With DFT-PBEsol, we obtain for La₃FeAl₂O₉ (P4/mmm) ((001) in-plane biaxial strain of +1.6%) a net moment of 0.16 μB/atom.
Calculations on corundum V2O3 (R-3c) (at 15 GPa) with DFT-PBEsol yield a net moment of 0.42 μB/atom.
Calculations on MnBi₂P₂I₂ (R3̄m) ((0001) in-plane biaxial strain of -0.5%) with DFT (LDA) yield a net moment of 0.66 μB/atom.
With DFT-PBE, we obtain for Lu₃Co₃Bi₄ (I4̄3d) a net moment of 0.20 μB/atom.
With DFT-PBE, we obtain for TiVS₄ (P3̄m1) a net moment of 0.13 μB/atom.
With DFT-PBE, we obtain for Co₅Pd₃Si₂Ge₂ (Pmm2) (P = 3 GPa) a net moment of 0.14 μB/atom.
Calculations on Fe₇Co (Im3̄m) with DFT (LDA) yield a net moment of 2.04 μB/atom.
Calculations on Cr2Ni3Zn (P4/mmm) with DFT-PBEsol (remark: doubtful) yield a net moment of 0.08 μB/atom.